When Pd₇Mn (Fm3̄m) is calculated with PBEsol (remark: not the ground state), the longitudinal wave speed c_L in a polycrystal is 4.897 km/s, the polycrystalline transverse sound velocity is 2.326 km/s and the Debye temperature from elastic constants is 319.6 K.
When Pd₂PtFe₃ (Cmmm) is calculated with PBEsol, the longitudinal wave speed c_L in a polycrystal is 5.270 km/s, the polycrystalline transverse sound velocity is 2.814 km/s and the Debye temperature from elastic constants is 395.3 K.
When AuCuRh₈ (P4/m) is calculated with PBEsol, the longitudinal wave speed c_L in a polycrystal is 5.776 km/s, the polycrystalline transverse sound velocity is 3.148 km/s and the Debye temperature from elastic constants is 437.2 K.
We ran PBEsol on cubic Mg₂Ge and found that its longitudinal wave speed c_L in a polycrystal is 5.944 km/s, its polycrystalline transverse sound velocity is 3.713 km/s and its Debye temperature from elastic constants is 438.4 K. Experiment gives it a Debye temperature of 492 K (single crystal, from elastic constants).